Calculated properties

α-quartz SiO2(10-10) with 7.6 vicinal silanols per nm², etch step (*O)3Si(OH) + HF(g) → (*O)2SiF(OH) + *OH (HF breaking the Si-O back bond), 1.31 nm² cell / RPBE//r2SCAN+rVV10 (remark: r2SCAN+rVV10 missed its lab check on barriers) / activation barrier relative to the adsorbed reactants 2.21 eV / ΔE‡ measured from the separated reactants 1.89 eV
Ge(110) surface with each topmost Ge atom bonded to one H atom, etch step (*Ge)(*GeH)2GeF + HF(g) + NH3(g) → (*GeH)2GeF2 + *GeH + NH3(g) (HF breaking the Ge-Ge back bond, with NH3 as the proton's relay), in-plane cell area of 1.36 nm² / r2SCAN+rVV10 (remark: this method missed its lab check on barriers; a higher saddle may lie on the way; a lower path may exist; the saddle covers only a later part of the step) / activation barrier relative to the adsorbed reactants 1.61 eV / ΔE‡ measured from the separated reactants 0.54 eV